Computed values

| Crystal | Symmetry | System | experimental value | Theory | Remark | Result |
|---|---|---|---|---|---|---|
| tetragonal TiAl$_3$(001) on top of rhombohedral YOF(0001) | - | - | - | r2SCAN+rVV10 | - | shortest film–substrate distance 2.06 Å; interface dipole (ID) 1.53 eV |
| AlHf$_3$C | Cmcm | (1 3 0) face | - | r2SCAN | - | γ$_{surf}$ 2.06 J/m^2 |
| SiC(110) [F$\bar{4}$3m]/tetragonal AgAlTe$_2$(101) interface, fit 2 | - | - | - | r2SCAN+rVV10 with HSE06 band edges | - | valence band offset ΔE$_v$ (positive if lower in the substrate) -1.64 eV; conduction band offset ΔE$_c$ (positive if lower in the substrate) -1.37 eV |
| cubic CaO(100)/tetragonal CuAlTe$_2$(110) interface | - | - | - | r2SCAN+rVV10 with HSE06 band edges | - | valence band offset ΔE$_v$ (positive if lower in the substrate) -1.47 eV; conduction band offset ΔE$_c$ (positive if lower in the substrate) 1.73 eV |
| cubic LaPt$_2$(100) on top of hexagonal Ti$_5$Si$_3$(10$\bar{1}$0) | - | - | - | r2SCAN+rVV10 | - | work of separation (WoS) 3.53 J/m^2; shortest film–substrate distance 2.40 Å; V$_{CPD}$ 0.228 eV |
| cubic ErAuSn(110) contacted by hexagonal HfB$_2$(0001) | - | - | - | r2SCAN+rVV10 with HSE06 band edges | this method failed a lab check: a barrier's change between two metals on one substrate; 4f levels left out | φ$_{Bn}$ 0.0693 eV; φ$_{Bp}$ -0.0425 eV |
| hexagonal MgTe(11$\bar{2}$0)/orthorhombic Bi$_2$GeO$_5$(100) interface | - | - | - | r2SCAN+rVV10 with HSE06 band edges | - | valence band offset ΔE$_v$ (positive if lower in the substrate) 1.91 eV; conduction band offset ΔE$_c$ (positive if lower in the substrate) 1.49 eV |
| Im-3m W(110) on P63/mmc MnAs(10-10) | - | - | - | r2SCAN+rVV10 | - | work of separation (WoS) 3.14 J/m^2; shortest film–substrate distance 2.49 Å; V$_{CPD}$ 0.0770 eV |
| TlInGa2Se4 | I422 | - | - | HSE06 | - | HSE06 hole complexity factor 2.7; HSE06 hole effective mass along the lightest direction 0.38 m₀; maximum effective mass of holes over all directions with the HSE06 hybrid functional 5.30 m₀; minimum same-k energy spacing between the topmost valence band and the next near the valence band maximum in HSE06 1.04 eV; assured p-type complexity factor at the HSE06 level 2.7; assured m*$_{DOS}$,h (HSE06) 1.05 m₀ |
| hexagonal Dy(10$\bar{1}$0) on top of tetragonal AgInSe$_2$(101) | - | - | - | r2SCAN+rVV10 | this method failed a lab check: work of separation | work of separation (WoS) 2.62 J/m^2 |
| cubic YRh$_2$(100) on top of orthorhombic Ba$_3$GeO(010) | - | - | - | r2SCAN+rVV10 | this method failed a lab check: work of separation | work of separation (WoS) 1.79 J/m^2 |
| cubic Al(110) on top of cubic Ti$_3$AlC(110), fit 4 | - | - | - | r2SCAN+rVV10 | - | work of separation (WoS) 3.82 J/m^2; shortest film–substrate distance 2.57 Å; V$_{CPD}$ 0.585 eV |
| trigonal ZrTe$_2$(0001) on top of tetragonal FePt(001), fit 2 | - | - | - | r2SCAN+rVV10 | - | work of separation (WoS) 1.54 J/m^2; shortest film–substrate distance 2.58 Å; V$_{CPD}$ 0.437 eV |
| PtSi/AlP(001) contact | - | - | - | r2SCAN | - | interface energy per unit area 0.650 J/m^2 |
| P-3m1 Sc2C(01-11) on C2/c SrSiO3(10-1) | - | - | - | r2SCAN+rVV10 with HSE06 band edges | this method failed a lab check: a barrier's change between two metals on one substrate | φ$_{Bn}$ 0.604 eV; φ$_{Bp}$ 5.85 eV |
| trigonal AlAsO$_4$(0001)/orthorhombic LaBO$_3$(100) interface | - | - | - | r2SCAN+rVV10 with HSE06 band edges | - | valence band offset ΔE$_v$ (positive if lower in the substrate) -1.19 eV; conduction band offset ΔE$_c$ (positive if lower in the substrate) -1.69 eV |
| tetragonal YSi$_2$(001) on top of tetragonal ZnAl$_2$Se$_4$(001), fit 2 | - | - | - | r2SCAN+rVV10 | this method failed a lab check: work of separation | work of separation (WoS) 0.795 J/m^2 |
| hexagonal SrP(10$\bar{1}$0)/tetragonal CuInS$_2$(101) interface | - | - | - | r2SCAN+rVV10 with HSE06 band edges | - | valence band offset ΔE$_v$ (positive if lower in the substrate) 0.341 eV; conduction band offset ΔE$_c$ (positive if lower in the substrate) 0.289 eV |
| orthorhombic NaAlF$_4$(010) on top of orthorhombic Rb$_2$PtS$_2$(001), fit 2 | - | - | - | r2SCAN+rVV10 | - | work of separation (WoS) 0.472 J/m^2; shortest film–substrate distance 2.71 Å; interface dipole (ID) 1.17 eV |
| amorphous SiO$_2$/HfO$_2$ interface modified by an oxide layer of 50 at.% Lu and 50 at.% V on a cation basis | - | - | - | r2SCAN | a learned potential made the glass | ΔV$_{th}$ -0.132 V; added thickness 3.03 Å; formation energy per cation from the crystalline oxide -0.055 eV |
| CuLa$_3$Ge$_3$ | Imm2 | - | - | r2SCAN | - | net magnetic moment μ 0.00 Bohr magnetons per atom |
| SrAl2O4 | P21 | - | formation enthalpy = -2338.9 kJ/mol (α, 298 K) | r2SCAN+rVV10 | - | formation energy -3.36 eV/atom |
| Fm-3m SnTe(100) on R3m GeTe(11-20) | - | - | - | r2SCAN+rVV10 with HSE06 band edges | - | valence band offset ΔE$_v$ (positive if lower in the substrate) 0.398 eV; conduction band offset ΔE$_c$ (positive if lower in the substrate) -0.0525 eV |
| AlSc on amorphous Al2O3 | - | - | - | r2SCAN | a learned potential made the glass | separated-electrode WF 3.09 eV; work of adhesion W$_{ad}$ for rigid separation 2.85 J/m^2 |